Calculated properties

Crystal & Symmetry & Functional & Fixed-lattice dE_VBM/dT at room temperature [meV/K] & VBM ZPR (fixed lattice) [meV] & Phonon-induced shift of the valence band top at room temperature in a fixed cell [meV] \\
\hline
SmNaTe$_{2}$ & R$\bar{3}$m & DFT (r2SCAN) & 0.17 & 36 & 73 \\